Computed values

Formula	System	Theory	Remark	O K-edge absorption intensity at the top of peak 1 of 2 (as a cross section) [Mb]	O K-edge XAS intensity at the top of peak 2 of 2 (as a cross section) [Mb]
amorphous In-Zn oxide (In:Zn = 1:5)	O atom (neighbours Zn at 1.92 Å (which has 4 O), Zn at 1.95 Å (3 O), Zn at 2.04 Å (4 O), Zn at 2.08 Å (4 O); 3.32 Å from the defect) at an O vacancy (charge 0; the missing O was bonded to 1 In and 3 Zn; nearest metals Zn at 1.7 Å, In at 1.8 Å, Zn at 2.1 Å, Zn at 2.2 Å and Zn at 3.2 Å), 1 eV broadening, energy scale calibrated to ZnO's measured peak	r2SCAN with half a core hole	not checked against measurements; a learned potential made the glass; includes a lasting rearrangement of the glass	1.14	0.59